{"compound": "K2CAs2", "space_group": "I4/mmm", "method": "r2SCAN meta-GGA", "remark": "doubtful: it relaxed to a cell whose proportions differ from the given one's by over 8%", "median of the energy distribution of optical transitions [eV]": 2.931}
{"compound": "In4HgP4Te", "space_group": "R3m", "method": "DFT (PBEsol)", "E_f [eV atom⁻¹]": -0.2}
{"compound": "Pt3NiS4", "space_group": "Fmmm", "method": "AM05", "remark": "doubtful: it includes the strain energy of another functional's geometry", "E_f [eV atom⁻¹]": -0.3}
{"compound": "PbHf3O", "space_group": "Cmcm", "method": "PET-OMAD-S (machine-learned potential)", "volume [A^3/atom]": 18}
{"compound": "PtCo5MoTa", "space_group": "P4/mmm", "method": "r2SCAN meta-GGA", "E_f [eV atom⁻¹]": -0.1}
{"compound": "Sn4CaSr", "space_group": "P2/m", "method": "DFT (PBEsol)", "volume [A^3/atom]": 31}
{"compound": "MnGaGe", "space_group": "P4/nmm", "system": "+1.2% biaxial strain in the (001) plane", "method": "LDA+SOC", "D(E) averaged from about 0.2 eV below to about 0.2 eV above EF [states/eV per atom]": 0.758, "largest atomic spin magnetic moment [μB]": 1.589, "largest single-atom μ_orb (magnitude) [μB]": 0.024, "measured": "unstrained MnGaGe (Cu2Sb type, P4/nmm): ordered moment 1.66 μB (for Mn, M(I) site)"}
{"compound": "Hg3BeTe3S", "space_group": "R3m", "method": "DFT (PBEsol)", "average electron effective mass [mₑ]": 0.05}
{"compound": "AuPdHf", "space_group": "I4mm", "system": "using the HfPdCu cell parameters", "method": "PET-OMat-S (machine-learned potential)", "G_VRH [GPa]": 71.61, "Young's modulus (Voigt–Reuss–Hill average) [GPa]": 196.2, "second-order elastic constant C11 [GPa]": 282.1, "second-order elastic constant C12 [GPa]": 255.0, "second-order elastic constant C13 [GPa]": 187.3, "second-order elastic constant C33 [GPa]": 456.2}
{"compound": "In3Se2S", "space_group": "Immm", "system": "on the lattice of Sc3Se2S", "method": "MS-B86bl", "calculated Eg [eV]": 0.0}
{"compound": "AlW5Ti6", "space_group": "Immm", "system": "-3% uniaxial strain parallel to [100]", "method": "EAM (force field)", "E_strained − E_unstrained [meV atom⁻¹]": 10.71, "applied uniaxial stress (σ > 0 for tension) [GPa]": -6.599}
{"compound": "Al2CuCoRh2Ti2", "space_group": "P-4m2", "method": "DFT-LDA", "second-order elastic constant C13 [GPa]": 183.7, "second-order elastic constant C33 [GPa]": 238.4, "second-order elastic constant C44 [GPa]": 108.2, "largest atomic spin magnetic moment [μB]": 0.692, "E_MCA (positive: easy axis, negative: easy plane) [meV atom⁻¹]": -0.001, "K_MCA (> 0 for an easy axis) [MJ/m³]": -0.018}